formula	space group	method	result
Ca3Ni7Pt2	R-3m	r²SCAN	platinum site moment 0.16 μB
Rb2NpO2F4	C2/m, No. 12	r2SCAN+U	neptunium site moment 0.80 μB; oxygen site moment -0.04 μB
ZrFe4Cu	F-43m, No. 216	r²SCAN	zirconium site moment -0.59 μB; iron site moment 2.57 μB
C20H30F6FeP	C2/m, No. 12	r2SCAN+rVV10	iron site moment 1.05 μB
Cs2EuTa6Cl18	R-3, No. 148	r2SCAN+rVV10	europium site moment 6.82 μB
Ba4AgIn	C2/c	r²SCAN	silver site moment -0.06 μB; indium site moment 0.04 μB
NaSrAmWO6	Cm, No. 8	r²SCAN	americium site moment 5.42 μB
Cs2LiCrS4	Fddd, No. 70	r2SCAN+rVV10	chromium site moment 1.09 μB; sulfur site moment -0.04 μB
TiMnGe	P-62m, No. 189	r²SCAN	titanium site moment -0.68 μB; manganese site moment 3.38 μB
TlMnCrO6	C2	r2SCAN+U	manganese site moment 2.58 μB; chromium site moment 1.20 μB
Cu3MnO6	Cmmm	r2SCAN+U	manganese site moment 3.39 μB
RbEu(NH2)3	C2/c	r²SCAN	europium site moment 6.69 μB
CuCrF6	P-1	r2SCAN+U	copper site moment -0.83 μB; chromium site moment 1.62 μB
Mg3NiPd2	P4/mmm, No. 123	r²SCAN	nickel site moment 0.31 μB
Na3Pu3VS8	R-3m, No. 166	r²SCAN	plutonium site moment 4.52 μB; vanadium site moment 1.80 μB
Rb3Pa2PuO9	P-3m1	r²SCAN	plutonium site moment 2.85 μB
KTlNpCl6	P-31c, No. 163	r2SCAN+rVV10	neptunium site moment 2.86 μB
Hf2Fe3Ru	P63/mmc, No. 194	r²SCAN	hafnium site moment -0.45 μB; iron site moment 2.53 μB; ruthenium site moment 0.48 μB
NaCa2MoF8	Cmmm, No. 65	r2SCAN+U	molybdenum site moment 1.76 μB
Bi3MnSe6	P21/m	r2SCAN+rVV10	manganese site moment 3.91 μB
Fe3Co2Ni3	Immm, No. 71	r²SCAN	cobalt site moment 1.95 μB
KNaCuSi4O10	P-1, No. 2	r2SCAN+U	copper site moment 0.75 μB
Zn2FeIrO6	P21/c, No. 14	r2SCAN+U	iron site moment 3.89 μB; iridium site moment -0.71 μB
Tl2PuI4Br2	C2/m, No. 12	r2SCAN+rVV10	plutonium site moment 4.13 μB; iodine site moment -0.06 μB; bromine site moment -0.06 μB